r2SCAN+rVV10//rev-vdW-DF2 run on CH3CHOH adsorbed on Mo(110) with a precoverage of 4.5 N(CH3)2 nm⁻², slab area 1.12 × 10⁻¹⁴ cm² per cell (remark: the same calculation in rev-vdW-DF2 missed its lab check on clean surfaces; the layer rearranges into a higher form than its reference, and a lower one may exist) finished: energy of formation from CH4(g), H2O(g) and H2(g) = 1.88 eV, ΔΔE_ads vs. clean surface (positive = weaker binding) = 0.84 eV
HISS run on interstitial O in amorphous Ga-Zn oxide (Ga:Zn = 2:1), at a site where it rests at charge 0 as a peroxide ion, with O bonded to Ga at 1.96 Å, Zn at 2.02 Å, and O bonded to Zn at 1.98 Å, Ga at 1.98 Å, Fermi level at the conduction band minimum, against ½O2 (remark: a learned potential made the glass; not checked against measurements, and a related check on crystals missed; a single hole may be bound too weakly; one site in one model; includes a lasting rearrangement of the glass) finished: ΔE_f (charge -1) = -0.19 eV
r2SCAN+rVV10//rev-vdW-DF2 run on CH3CH2CH2CH adsorbed on Al/Cu-terminated θ-CuAl2(101) (remark: the same calculation in rev-vdW-DF2 missed its lab check) finished: ΔE_form (ref. CH4(g) and H2(g)) = 3.11 eV
optB88-vdW//rev-vdW-DF2 run on Al(CH3)2 on Al/Sc-terminated Al3Sc(111) with 10.3 preadsorbed Sc atoms per nm², slab area 1.16 × 10⁻¹⁴ cm² per cell (remark: the same calculation in rev-vdW-DF2 missed its lab check on clean surfaces) finished: formation energy with Al(s), CH4(g) and H2(g) as reference states = -0.49 eV, ΔΔE_ads vs. clean surface (positive = weaker binding) = -0.64 eV
DFT-HSE06 run on oxygen vacancy near the interface between Al2O3 and As-terminated GaAs(001), 2.2 Å into the amorphous Al2O3 from interface 1, the upper As-terminated (001) face of GaAs against Al2O3, at a site bonded to 4 Al, Fermi level at the VBM of GaAs, against O2 molecules (remark: one site in one model; a nearby site is lower; a lower state of another sort isn't counted; includes a wider rearrangement of the stack; not converged with the cell's size; a lower structure may be missing; not checked against measurements) finished: ΔE_f, charge state +2 = 5.51 eV
HISS run on an O vacancy near the interface of amorphous Al2O3 on amorphous SiO2, 0.5 Å into the amorphous SiO2 from interface 1, at a site bonded to 1 Al + 1 Si, Fermi level at the VBM of amorphous Al2O3, against O2 molecules (remark: one site in one model; a lower state of another sort isn't counted; not checked against measurements) finished: ΔE_f, charge state +2 = 0.07 eV
HISS run on interstitial H atom near the interface of a Si2N2O layer on Si(001), 1.0 Å deep on the Si side of interface 1, 1 Si bonds for q = +1, 1 Si bonds for q = -1, E_F = E_VBM(Si), μ from H2 molecules (remark: one site in one model; includes a wider rearrangement of the stack; not checked against measurements) finished: ΔE_f, charge state +1 = -2.38 eV
DFT-HSE06 run on interstitial O near the interface of SiO2 on the polar faces of Al0.25Ga0.75N, 0.3 Å into the amorphous SiO2 from interface 2, the N face, (000-1), of Al0.25Ga0.75N against SiO2, bonded to 1 Ga + 1 O + 1 Si at charge +2, bonded to 1 Ga + 1 Si at charge -2, Fermi level at the VBM of Al0.25Ga0.75N, against O2 molecules (remark: one site in one model; the defect moves or rebonds away from this site; not checked against measurements) finished: ΔE_f, charge state +2 = 0.73 eV, ΔE_f, charge state +1 = 0.39 eV, ΔE_f, charge state 0 = 0.49 eV
DFT-r2SCAN run on Cl-for-O substitution in amorphous Ga-Zn oxide with 1 Ga to every 1 Zn, average over sites, Fermi energy at the conduction band bottom, with respect to ½Cl2 and ½O2 (remark: a learned potential made the glass; not checked against measurements; some of its traps are shallow in r2SCAN, and may ionise in a larger cell) finished: ΔE_f (charge -1) = 2.65 eV
RPBE//rev-vdW-DF2 run on Cp adsorbed on Ni/Si-terminated NiSi(111) precovered with 10.4 O per nm², slab area 1.16 × 10⁻¹⁴ cm² per cell (remark: the same calculation in rev-vdW-DF2 missed its lab check on clean surfaces; the layer has a lower arrangement that the search missed; the search may have missed a lower arrangement of the layer; may include a further rebuilding of the surface) finished: ΔE_form (ref. CH4(g) and H2(g)) = 7.57 eV, ΔΔE_ads vs. clean surface (positive = weaker binding) = 1.64 eV
r2SCAN+rVV10//rev-vdW-DF2 run on SiH2Cl/Si-terminated NiSi2(111) with an Cl precoverage of 8.7 nm⁻², slab area 1.15 × 10⁻¹⁴ cm² per cell (remark: the same calculation in rev-vdW-DF2 missed its lab check on clean surfaces; the surface itself rearranges; the layer rearranges into a higher form than its reference, and a lower one may exist) finished: energy of formation from SiH4(g), HCl(g) and H2(g) = -0.10 eV, ΔΔE_ads vs. clean surface (positive = weaker binding) = 1.54 eV
DFT-HSE06 run on V_Si near the SiO2/Si(111) interface, 1.5 Å past interface 2 into silicon, position bonded to 4 Si, electron chemical potential at the Si VBM, atomic chemical potential from Si (remark: one site in one model; includes a wider rearrangement of the stack; the carrier is trapped on other atoms nearby; not checked against measurements) finished: ΔE_f, charge state -1 = 4.55 eV
RPBE//rev-vdW-DF2 run on CH2OH on Cp-precovered Rh(111) (1.9 Cp/nm²), slab area 1.57 × 10⁻¹⁴ cm² per cell (remark: the same calculation in rev-vdW-DF2 missed its lab check on clean surfaces) finished: energy of formation from CH4(g), H2O(g) and H2(g) = 1.91 eV
RPBE//rev-vdW-DF2 run on Al(CH3)2 at Al-terminated TiAl(110) (γ phase) precovered by 7.3 I per nm², slab area 1.37 × 10⁻¹⁴ cm² per cell (remark: the same calculation in rev-vdW-DF2 missed its lab check on clean surfaces; the surface itself rearranges; the layer rearranges into a lower form than its reference; an adsorbed state may be short-lived; the layer has a lower arrangement that the search missed; the search may have missed a lower arrangement of the layer; may include a further rebuilding of the surface) finished: formation energy with Al(s), CH4(g) and H2(g) as reference states = 1.51 eV
DFT-r2SCAN run on N on O's site near the interface of SiO2 on the polar faces of GaN, 6.0 Å into the amorphous SiO2 from interface 2, the N face, (000-1), of GaN against SiO2, at a site bonded to 2 Si, Fermi level at the VBM of GaN, against N2 molecules and O2 molecules (remark: one site in one model; includes a wider rearrangement of the stack; not converged with the cell's size; not checked against measurements) finished: ΔE_f, charge state +2 = 3.94 eV
optB88-vdW//rev-vdW-DF2 run on CH2OH adsorbed on Ru(0001) precovered with 5.9 O per nm², 1.02 nm² cell (remark: the same calculation in rev-vdW-DF2 missed its lab check on clean surfaces) finished: energy of formation from CH4(g), H2O(g) and H2(g) = 0.93 eV, ΔΔE_ads vs. clean surface (positive = weaker binding) = 0.11 eV
HISS run on O-site F dopant in a-InGaZnO4, for E_F at the conduction band minimum and ½F2 and ½O2 reservoirs, at the oxygen site formerly bound to indium at 2.05, 2.06 and 2.12 Å (remark: a learned potential made the glass; not checked against measurements; one site in one model) finished: ΔE_f (charge +1) = -0.61 eV
DFT-r2SCAN run on Si vacancy near the interface of a HfO2/SiO2 stack on Si(001), 4.4 Å into the Si from interface 1, upper (001) face of Si against SiO2, site bonded to 4 Si, E_F at the Si VBM, vs. Si (remark: one site in one model; a nearby site is lower; a lower state of another sort isn't counted; a broken-symmetry spin state; not checked against measurements) finished: ΔE_f, charge state 0 = 4.06 eV
rev-vdW-DF2 run on CCHCC on Al/Ir-terminated IrAl(110) at an initial Al adatom coverage of 15.6 × 10¹⁴ cm⁻², slab area 1.02 × 10⁻¹⁴ cm² per cell (remark: this method missed its lab check on clean surfaces; an adsorbed state may be short-lived) finished: ΔE_form (ref. CH4(g) and H2(g)) = 6.28 eV, ΔΔE_ads vs. clean surface (positive = weaker binding) = -0.28 eV
r2SCAN+rVV10//rev-vdW-DF2 run on Al(CH3CH(CH2)CH3)(acac) adsorbed on Al/Cu-terminated η2-CuAl(001) (axes b < c < a), acac: acetylacetonate (remark: the same calculation in rev-vdW-DF2 missed its lab check) finished: formation energy relative to Al(s), CH4(g), H2O(g) and H2(g) = 4.56 eV
DFT-HSE06 run on V_O near the a-Y2O3/a-SiO2 interface, 2.7 Å inside amorphous Y2O3 from interface 1, site with 4 bonds to Y, E_F set at E_V of amorphous Y2O3, exchange with O2 molecules (remark: one site in one model; the defect moves or rebonds away from this site; a lower structure may be missing; not checked against measurements) finished: ΔE_f, charge state +2 = -1.66 eV
HISS run on near-interface oxygen interstitial in SiO2/4H-SiC(11-20), 1.7 Å into the 4H-SiC from interface 2, bonded to 3 Si at charge +2, bonded to 1 C + 1 Si at charge -2, Fermi level at the VBM of 4H-SiC, against O2 molecules (remark: one site in one model; not checked against measurements) finished: ΔE_f, charge state 0 = -1.69 eV
optB88-vdW//rev-vdW-DF2 run on CHCHCHCHCH adspecies on the Al termination of Ni2Al3(10-11) (remark: the same calculation in rev-vdW-DF2 missed its lab check) finished: ΔE_form (ref. CH4(g) and H2(g)) = 4.35 eV
DD-PBE0 run on amorphous gallium zinc oxide (Ga:Zn = 1:2 in atomic ratio) with interstitial fluorine, mean over sites, E_F = E_CBM, vs. ½F2 (remark: a learned potential made the glass; not checked against measurements) finished: ΔE_f (charge -1) = -4.17 eV
optB88-vdW//rev-vdW-DF2 run on Ru(CH3)F4(ads) on RuAl(110) with Al/Ru termination (remark: the same calculation in rev-vdW-DF2 missed its lab check; some starts fell apart, so it may be short-lived) finished: formation energy relative to Ru(s), CH4(g), HF(g) and H2(g) = -1.05 eV
optB88-vdW//rev-vdW-DF2 run on CHCCHCC on Al/Co-terminated CoAl(110) at an initial Al adatom coverage of 14.3 × 10¹⁴ cm⁻², slab area 0.91 × 10⁻¹⁴ cm² per cell (remark: the same calculation in rev-vdW-DF2 missed its lab check on clean surfaces; the surface itself rearranges) finished: ΔE_form (ref. CH4(g) and H2(g)) = 7.09 eV, ΔΔE_ads vs. clean surface (positive = weaker binding) = 0.99 eV
r2SCAN+rVV10//rev-vdW-DF2 run on Hf(cyclo[CCHCHCHCH])(CH3)2Cp adsorbed on Hf/N-terminated HfN(100) (remark: the same calculation in rev-vdW-DF2 missed its lab check) finished: formation energy with Hf(s), CH4(g) and H2(g) as reference states = 9.15 eV
RPBE//rev-vdW-DF2 run on Rh(CH2CHCH2)(CO) on Al/Rh-terminated RhAl(110) with 4.9 preadsorbed AlCl per nm², slab area 1.01 × 10⁻¹⁴ cm² per cell (remark: the same calculation in rev-vdW-DF2 missed its lab check on clean surfaces; an adsorbed state may be short-lived) finished: formation energy relative to Rh(s), CH4(g), H2O(g) and H2(g) = 4.87 eV, ΔΔE_ads vs. clean surface (positive = weaker binding) = 0.33 eV
r2SCAN+rVV10//rev-vdW-DF2 run on Al(CH3)2/Al-terminated Al3Ta(110) with an Ta precoverage of 17.9 nm⁻², slab area 1.4 × 10⁻¹⁴ cm² per cell (remark: the same calculation in rev-vdW-DF2 missed its lab check on clean surfaces) finished: formation energy with Al(s), CH4(g) and H2(g) as reference states = -1.75 eV, ΔΔE_ads vs. clean surface (positive = weaker binding) = -2.47 eV
DFT-HSE06 run on O_i point defect near the interface of a-ZrO2 on a-Al2O3, 2.7 Å into the amorphous Al2O3 from interface 1, bonded to 1 Al + 1 O at charge +2, bonded to 2 Al + 1 Zr at charge -2, Fermi level at the VBM of amorphous ZrO2, against O2 molecules (remark: one site in one model; its depth differs with its charge; not checked against measurements) finished: ΔE_f, charge state -2 = 4.58 eV
HISS run on O vacancy near the interface of SiO2 on Si0.75Ge0.25(110) at the in-plane lattice constant of Si, 4.3 Å from interface 1 on the amorphous SiO2 side, site bound to 2 Si, Fermi energy at the Si0.75Ge0.25 valence band edge, chemical potential from molecular O2 (remark: one site in one model; not checked against measurements) finished: ΔE_f, charge state +2 = 8.71 eV, ΔE_f, charge state +1 = 8.35 eV, ΔE_f, charge state 0 = 5.87 eV
HSE06 (relaxed in HSE06) run on interstitial F in amorphous In-Ga-Zn oxide (In:Ga:Zn = 4:1:1), at a site where it rests at charge -1 as a fluoride ion, with F bonded to Zn at 2.02 Å, Zn at 2.14 Å, In at 2.26 Å, Fermi level at the conduction band minimum, against ½F2 (remark: a learned potential made the glass; not checked against measurements; one site in one model; includes a lasting rearrangement of the glass) finished: ΔE_f (charge -1) = -3.21 eV